monoclinic gallium(III) sulfide (Cc), +3.6% (001) biaxial strain; PET-OMat-S (machine-learned potential); strain energy: 10.03 meV/atom; average of the two in-plane principal stresses (tension taken as positive): 1.950 GPa